According to PBEsol on r2SCAN geometries, an Sn atom occupying an Ti site in amorphous Ti42C17N41 (mean over sites) (remark: not checked against measurements; a learned potential made the glass; some hops differ from the host atom's; sites were chosen for an easy hop of the host's atom) has a defect-pair binding energy with a neighbouring V_Ti (positive: attractive, negative: repulsive) of 0.39 eV.